Crystal, Symmetry, System, Theory, Density of electronic states g(E) within roughly 0.4 eV on either side of the Fermi level [states/eV per atom]
SrPt3Ga2, P6/mmm, "neutral Sr vacancy, 36-atom cell", DFT (PBEsol), 0.316